When the (101) face of Ca4 O5 Sr1 [C2/m, No. 12] is calculated with band alignment in G0W0 (on r2SCAN's bands), the ionisation potential of the most stable crystal face from one-shot GW is 5.66 eV and the G0W0 electron affinity is -0.62 eV. We ran band alignment in G0W0 (on r2SCAN's bands) on the (011) surface of Sr3Ge2B6O16 [P-1] and found that its ionisation potential of the most stable crystal face from one-shot GW is 9.02 eV and its G0W0 electron affinity is 0.94 eV. When the (210) surface of Ga(SH)S [Pna21] is calculated with band alignment in G0W0 (on r2SCAN's bands), the ionisation potential of the most stable crystal face from one-shot GW is 7.70 eV and the G0W0 electron affinity is 3.33 eV. We ran band alignment in G0W0 (on r2SCAN's bands) on the (100) face of double perovskite Ba2LuSbO6 (remark: from the mean of two faces 1.5 eV apart) and found that its ionisation potential of the most stable crystal face from one-shot GW is 6.37 eV and its G0W0 electron affinity is 0.30 eV. When the (121) surface of Na3SnF7 [Imma] is calculated with band alignment in G0W0 (on r2SCAN's bands) (remark: about 0.3 eV more on a face of like energy), the ionisation potential of the most stable crystal face from one-shot GW is 11.81 eV and the G0W0 electron affinity is 1.44 eV. When the (010) face of Ag2 Cd1 S4 Si1 [Pc, No. 7] is calculated with band alignment in G0W0 (on r2SCAN's bands), the ionisation potential of the most stable crystal face from one-shot GW is 7.07 eV and the G0W0 electron affinity is 4.34 eV. We ran band alignment in G0W0 (on r2SCAN's bands) on the (010) face of orthorhombic zinc germanium dinitride and found that its ionisation potential of the most stable crystal face from one-shot GW is 7.39 eV. When the (100) face of thallium monofluoride [Pbcm, No. 57] is calculated with band alignment in G0W0 (on r2SCAN's bands), the ionisation potential of the most stable crystal face from one-shot GW is 7.03 eV and the G0W0 electron affinity is 2.41 eV.